First-principles data

[r2SCAN] Co4Al3Ge (space group No. 47), neutral Co monovacancy (VCo) (next to 6 Al, 6 Co and 2 Ge), 32-atom cell, from the pure elements (remark: doubtful): formation enthalpy = 0.7 eV